Within DFT-LDA, V6Pd3NiAg2 in C2/m (remark: doubtful: it includes the strain energy of another functional's geometry) is found to have an alloy formation enthalpy from the P4/mmm parent compounds V2PdAg and V2PdNi of 8.566 meV/atom.